TiCr2 (space group Fd-3m), +1% uniaxial strain along [111]
functional: EV93
mean density of states in a window of roughly ±0.2 eV centred on EF: 0.523 states/eV per atom